DFT results

6-coordinate surface site on α-AlF₃(011̄2), reaction Al(CH3COO)2* + F* → Al vacancy + AlF(CH3COO)2(g) at a top Al atom (originally bonded to 6 F), surface area of 1.92 nm² per cell by HSE06-D3(BJ)//r2SCAN+rVV10 (remark: not checked against measurements; a state may be metastable) -> desorption energy of the etch product 6.41 eV